Q: What does HSE06 hybrid DFT give for Rb2Be2BrCl5 (space group Cm) (remark: doubtful: it includes the strain energy of another functional's geometry)?
A: The energy of mixing from RbBeCl3 and RbBeBr3 in the Cmc21 structure is 4.053 meV/atom.

Q: What does r²SCAN+D4 give for LaBiAl2O6 (lanthanum bismuth aluminum oxide) (space group R3)?
A: The static dielectric constant is 53.5.

Task: estimate the DFT-LDA result for SiGe (space group P-4m2) (+2% uniaxial strain along [100]).
Answer: energy relative to the unstrained cell 3.706 meV/atom and uniaxial stress, positive in tension 2.800 GPa

Task: estimate the vdW-DF3-opt1 result for CdCo2P2 (cadmium cobalt phosphide) (space group I4/mmm).
Answer: lowest optical phonon at the zone centre (negative if imaginary) 117.3 cm⁻¹

Task: estimate the r2SCAN meta-GGA result for Sc2IrCu (space group Fm-3m) (remark: without LO-TO splitting).
Answer: highest zone-center phonon frequency 270 cm⁻¹

Task: estimate the vdW-DF2 result for ZrSi2C3 (space group Imm2).
Answer: calculated smallest direct gap 0.601 eV

Q: What does RPA@r²SCAN give for Mg3ZnO4 (magnesium zinc oxide) (space group P-6m2)?
A: The formation energy is -2.67 eV per atom.

Q: What does DFT (PBEsol) give for CaPdAgSi2 (space group I-4m2)?
A: The formation energy is -0.58 eV per atom.

Q: What does r2SCAN meta-GGA give for the La-Ni-Bi compound LaNiBi (space group P6_3/mmc) (on the lattice of LaNiSb)?
A: The lowest optical phonon at the zone centre (negative if imaginary) is -63.08 cm⁻¹.

Task: estimate the DFT (PBEsol) result for Ta2CO (space group P3m1) (on the lattice of Ta2CN).
Answer: calculated band gap 0.00 eV

Task: estimate the DFT-LDA result for TlNa2PSe4 (space group I-42m) (at 4 GPa) (remark: without LO-TO splitting).
Answer: highest zone-center phonon frequency 425 cm⁻¹

Q: What does DFT-LDA give for CrB-type ScSi (space group Cmcm) (-3% uniaxial strain along [010])?
A: The lowest optical phonon at the zone centre (negative if imaginary) is 199.3 cm⁻¹.